At the HSE03 level, a tetragonal IrLaMgSi₂(100) slab in I-4m2, no. 119 (8.2 Å film) (remark: doubtful: it includes the strain energy of another functional's geometry) shows a γ_surf of 1.44 J m-2. At the PET-OMAD-S (machine-learned potential) level, the (010) surface of Tl2ZrSe3 in P21/m (8.0 Å film) shows a γ_surf of 0.34 J m-2. According to r2SCAN+rVV10, an orthorhombic PtY₃(001) slab in Pnma, no. 62 (6.4 Å film) has a γ_surf of 1.33 J m-2. According to r2SCAN+D3(BJ), a tetragonal AgZr₂Sc₂(110) slab in I4/mmm, no. 139 (4.5 Å film) has a γ_surf of 1.48 J m-2. According to r²SCAN, a tetragonal TaGaO₄(110) slab in I4₁md, no. 109 (11.6 Å film) has a γ_surf of 1.21 J m-2. According to HSE, the (010) surface of Cd5STe4 in Cm (6.8 Å film) has a γ_surf of 0.26 J m-2. At the MACE-MPA-0 (machine-learned potential) level, the (110) surface of MnCo4Ga5 in P4/mmm (4.0 Å film) shows a γ_surf of 1.46 J m-2. According to GGA-PBEsol, a tetragonal InAgBa₄(101) slab in P4/mmm, no. 123 (15.9 Å film) has a γ_surf of 0.52 J m-2. At the r²SCAN level, the (101) surface of Ta4Pt5Zn in P4/mmm (5.6 Å film) shows a γ_surf of 2.48 J m-2. At the LDA level, a trigonal AlGa₂As₃(10-10) slab in P31m, no. 157 (18.0 Å film) (remark: doubtful: it includes the strain energy of another functional's geometry) shows a γ_surf of 0.78 J m-2. At the GGA-PBEsol level, the (001) surface of IrAsTe in P21/c (15.5 Å film) shows a γ_surf of 1.04 J m-2. At the MACE-MPA-0 (machine-learned potential) level, a tetragonal CuRuMo₂(110) slab in P4mm, no. 99 (9.0 Å film) shows a γ_surf of 1.89 J m-2. At the r2SCAN+rVV10 level, the (11-20) surface of FeCoNi2 in P-3m1 (6.2 Å film) (remark: doubtful: it includes the strain energy of another functional's geometry) shows a γ_surf of 2.76 J m-2. At the LDA level, a monoclinic ZnBeS₂(11-20) slab in Cm, no. 8 (3.6 Å film) (remark: doubtful: it includes the strain energy of another functional's geometry) shows a γ_surf of 0.52 J m-2. At the r²SCAN level, a cubic AcOH(110) slab in F-43m, no. 216 (6.2 Å film) shows a γ_surf of 0.79 J m-2. According to GGA-PBEsol, the (11-20) surface of Sc2Au4ZnGa in R-3m (4.6 Å film) has a γ_surf of 1.15 J m-2. According to r²SCAN, a monoclinic CdSbP(100) slab in C2, no. 5 (4.4 Å film) has a γ_surf of 0.42 J m-2. At the r²SCAN level, a trigonal La₃P₂S(11-20) slab in P-3m1, no. 164 (10.5 Å film) shows a γ_surf of 1.24 J m-2. At the r²SCAN level, the (100) surface of YZrGe in I4/mmm (8.2 Å film) shows a γ_surf of 1.53 J m-2. At the r²SCAN level, the (110) surface of Hf2Ti3CN4 in I4mm (6.5 Å film) shows a γ_surf of 1.52 J m-2. At the SevenNet-l3i5 (machine-learned potential) level, a tetragonal Ga₄Ir₅Nb(110) slab in P4/mmm, no. 123 (8.3 Å film) shows a γ_surf of 1.58 J m-2. At the PET-OMAD-S+D3(BJ) (machine-learned potential) level, a hexagonal SrTe(10-10) slab in P6₃/mmc, no. 194 (11.9 Å film) shows a γ_surf of 0.71 J m-2. At the GGA-PBEsol level, a tetragonal Zn₂ZrSc(110) slab in P4/mmm, no. 123 (11.5 Å film) shows a γ_surf of 1.59 J m-2. According to HSE, the (110) surface of Sc5Co4Pd in P4/mmm (6.5 Å film) (remark: doubtful: it includes the strain energy of another functional's geometry) has a γ_surf of 1.89 J m-2.